Computed values

According to LDA, ordered Hf0.75Zr0.25O2 in P-4m2, No. 115 ((110)-plane biaxial strain: +0.8%) has an energy difference ΔE with respect to the unstrained lattice of 1.800 meV atom⁻¹ and an average in-plane stress (tensile positive) of 3.741 GPa.
According to PBEsol, NbHf2C2N in P3m1 has a mean atomic volume of 12 Å3/atom.
According to PBEsol, wurtzite GaN in P63mc (+2.4% uniaxial strain along [1-100]) has an average lateral strain of -0.560 %.
According to PBE, AlMg in R-3m, No. 166 has a bulk modulus B of 53 GPa.